First-principles data

DFT (r2SCAN) predicts that HgZn₃Se₄ in P4̄3m, cubic has a r2SCAN electron-phonon coupling constant λ at a doping of 0.1 holes per atom of 0.25, a logarithmic average phonon frequency ω_log at 0.1 holes per atom in r2SCAN of 8.7 meV, a r2SCAN superconducting transition temperature from anisotropic theory with 0.1 holes per atom of 0.0 K and a r2SCAN T_c for p-type doping of 0.1 holes per atom of 0.0 K.
DFT (r2SCAN) predicts that As₂Se₃ in C2/m, monoclinic has a r2SCAN electron-phonon coupling constant λ at a doping of 0.1 holes per atom of 0.53, a logarithmic average phonon frequency ω_log at 0.1 holes per atom in r2SCAN of 8.7 meV, a r2SCAN superconducting transition temperature from anisotropic theory with 0.1 holes per atom of 1.5 K and a r2SCAN T_c for p-type doping of 0.1 holes per atom of 1.3 K.
DFT (r2SCAN) predicts that zinc-blende CdSe in F-43m has a r2SCAN electron-phonon coupling constant λ at a doping of 0.1 holes per atom of 0.20, a logarithmic average phonon frequency ω_log at 0.1 holes per atom in r2SCAN of 6.3 meV, a r2SCAN superconducting transition temperature from anisotropic theory with 0.1 holes per atom of 0.0 K and a r2SCAN T_c for p-type doping of 0.1 holes per atom of 0.0 K.
DFT (r2SCAN) gives Cu₂HgGeSe₃S in Cm, monoclinic a r2SCAN electron-phonon coupling constant λ at a doping of 0.1 holes per atom of 0.29, a logarithmic average phonon frequency ω_log at 0.1 holes per atom in r2SCAN of 10.7 meV, a r2SCAN superconducting transition temperature from anisotropic theory with 0.1 holes per atom of 0.0 K and a r2SCAN T_c for p-type doping of 0.1 holes per atom of 0.0 K.